Simulation summary

interstitial H near the interfaces of HfO₂ over SiO₂ on Si(110) (1.7 Å into the amorphous HfO2 from interface 3, the second interface of SiO2 with HfO2, bonded to 1 O at charge +1, bonded to 2 Hf at charge -1) was studied in TASK (remark: one site in one model; one charge is only metastable; the same calculation in HSE06 missed its lab check), where its Fermi energy relative to the Si VBM at which charge states +1 and 0 are equally stable equals 3.28 eV, its Fermi energy relative to the Si VBM at which charge states +1 and -1 are equally stable equals 1.08 eV and its Fermi energy relative to the Si VBM at which charge states 0 and -1 are equally stable equals -1.11 eV.

Within HSE06, a Si vacancy near the interface of SiO2 on Si(001) under 1.5% biaxial tension (7.6 Å into the Si from interface 1, at a site bonded to 4 Si) (remark: one site in one model; one charge is only metastable; the defect moves or rebonds away from this site; this method missed its lab check) is found to have a Fermi energy relative to the Si VBM at which charge states -1 and -2 are equally stable of 0.94 eV, a (-1/-2) charge transition level below the CBM of Si of -0.07 eV, an ε(-1/-2) − E_VBM, a-SiO₂ of 4.44 eV and a trap level (-1/-2) below E_C of a-SiO₂ of 3.03 eV.

missing N atom near the interface of a Si₃N₄ film on Si(001) (2.1 Å deep in the a-Si₃N₄ layer measured from interface 1, bonded to 3 Si) was studied in TASK (remark: one site in one model; the same calculation in HSE06 missed its lab check), where its Fermi energy relative to the Si VBM at which charge states +1 and 0 are equally stable equals 0.41 eV.

Within HISS, missing N atom near the interface of a Si₄O₅N₂ film on Si(001) (1.7 Å deep in the a-Si₄O₅N₂ layer measured from interface 1, bonded to 3 Si) (remark: one site in one model; one charge is only metastable; a lower state of another sort isn't counted; the same calculation in HSE06 missed its lab check) is found to have a Fermi energy relative to the Si VBM at which charge states +1 and 0 are equally stable of 1.51 eV.

Within HSE06, missing O atom near the interface of a HfO₂ film on Si(001) (HfO₂/Si(001) interface 1 (upper Si face), 5.3 Å into the a-HfO₂, site coordinated by 3 Hf) (remark: one site in one model; one charge is only metastable; the glass itself may hold the carrier; this method missed its lab check) is found to have a Fermi energy relative to the Si VBM at which charge states +1 and 0 are equally stable of 1.66 eV, a (+1/0) charge transition level below the CBM of Si of -0.54 eV, an ε(+1/0) − E_VBM, a-HfO₂ of 4.02 eV and a trap level (+1/0) below E_C of a-HfO₂ of 1.54 eV.